First-principles data

| compound | method | remark | result |
|---|---|---|---|
| FeCoHfZr glass (atomic ratio Fe:Co:Hf:Zr = 46:35:10:9) | DFT (r2SCAN) | a learned potential made the glass | density 8.947 g/cm³; mean coordination 12.5; mean bond length 2.671 Å; formation energy -0.0179 eV/atom |
| amorphous Si82Al18 oxynitride with 42% N | r2SCAN+rVV10 | a learned potential made the glass | density 2.706 g/cm³; Young's modulus 144 GPa; mean coordination of the cations 4.00; mean bond length 1.707 Å; formation energy -2.11 eV/atom |
| amorphous Si78Zr22 oxynitride with 21% N | r2SCAN+rVV10 | a learned potential made the glass | density 3.198 g/cm³; Young's modulus 101 GPa; mean coordination of the cations 4.36; mean bond length 1.784 Å; formation energy -2.63 eV/atom |
| amorphous Hf55Zr45 oxide | r2SCAN+rVV10 | a learned potential made the glass | density 7.589 g/cm³; Young's modulus 146 GPa; mean coordination of the cations 6.43; mean bond length 2.113 Å; formation energy -3.70 eV/atom |